Calculated properties

ordered AlTe0.5Se0.5 (#160)
functional: PBE+D3(BJ)+SOC
formation energy from the elements: -0.43 eV/atom

BiRuLa2O6 (R3), at 7.5 GPa
functional: SCAN
calculated energy band gap: 0.00 eV